formula; symmetry; case; theory; workfunction [eV]
Rb4BaF5; I4/m; (210) facet; DFT (r2SCAN); 1.89
NaCd3; Fm-3m; (100) facet; r2SCAN+rVV10; 3.20
CaNiIn2; Cmcm; (041) facet, no spin; DFT (r2SCAN); 3.49
Sn5Se7; C2/m; (101) facet; DFT (r2SCAN); 4.97